| Compound | Space group | System | Theory | Remark | Result |
|---|---|---|---|---|---|
| trigonal ZrTiVN₃ | #156 | biaxially strained by +0.8% in the (0001) plane | r²SCAN | - | density of states N(E) averaged over approximately E_F ± 0.2 eV 0.520 states/eV per atom; strain energy E_s 1.795 meV atom⁻¹; mean biaxial stress (tension positive) 3.599 GPa |
| orthorhombic N₃Cl (chlorine azide) | #36 | - | r²SCAN | doubtful | hole eff. mass (directional harmonic avg.) 6.116 m_0 |
| monoclinic ordered MgS₀.₅Te₀.₅ | #8 | - | LAK | doubtful: it includes the strain energy of another functional's geometry | relative energy E_rel (reference: I4̄2d ordering) 48.40 meV atom⁻¹ |
| HfTiV2N4 | Pmm2 | -1.6% uniaxial strain along [001] | GGA-PBEsol | - | atomic volume 9.4 Å^3/atom |
| ReGe | P213 | on the lattice of MnGe | GGA-PBEsol | - | density of states N(E) averaged over approximately E_F ± 0.2 eV 0.602 states/eV per atom |
| cubic Mg₂ScNbO₆ | #225 | - | SCAN+rVV10 | - | electron effective mass m* 0.31 m_0 |
| monoclinic SnGe₄Si₇ | #8 | biaxially strained by -2% in the (010) plane | GGA-PBEsol | - | atomic volume 21.3 Å^3/atom |
| NaMgSb | P4/nmm | +1% uniaxial strain along [110] | GGA-PBEsol | doubtful | average high-frequency dielectric constant 9.446; isotropically averaged refractive index n(λ → ∞) 3.073 |